(100) BaMgY2O5 surface (Immm, orthorhombic), 5.6 Å slab | mBEEF (remark: doubtful: it includes the strain energy of another functional's geometry) | E_surf: 1.31 J/m2
(010) CaAuBiSe3 surface (P21/m, monoclinic), 6.0 Å slab | PBEsol | E_surf: 0.50 J/m2
(100) LaIr2In2 surface (I4/mmm, tetragonal), 8.6 Å slab | vdW-DF-cx (remark: doubtful: it includes the strain energy of another functional's geometry) | E_surf: 1.42 J/m2
(001) VW2 surface (I4/mmm, tetragonal), 18.5 Å slab | PET-OMat-S (machine-learned potential) | E_surf: 3.92 J/m2
(110) Sr2Ca surface (I4/mmm, tetragonal), 8.7 Å slab | AM05 (remark: doubtful: it includes the strain energy of another functional's geometry) | E_surf: 0.55 J/m2
(0001) YLuO3 surface (R-3, rhombohedral), 9.9 Å slab | r²SCAN | E_surf: 1.60 J/m2
BaSrCuGe (R3m), (11-20) surface, 10.8 Å film | r²SCAN | E_surf: 0.59 J/m2
MoRu6Al5 (Immm), (001) surface, 19.0 Å film | r²SCAN+D3(BJ) | E_surf: 2.85 J/m2
Ca3RhGa3Ge2 (P-62m), (10-10) surface, 17.8 Å film | HSE06 (remark: doubtful: it includes the strain energy of another functional's geometry) | E_surf: 0.95 J/m2
(110) TiTaWAl surface (P4mm, tetragonal), 6.9 Å slab | r²SCAN | E_surf: 2.49 J/m2
(100) LaCuAuGe2 surface (I-4m2, tetragonal), 8.5 Å slab | TM (remark: doubtful: it includes the strain energy of another functional's geometry) | E_surf: 1.48 J/m2
HfTiMoCu (P4mm), (110) surface, 9.1 Å film | MACE-MPA-0 (machine-learned potential) | E_surf: 1.93 J/m2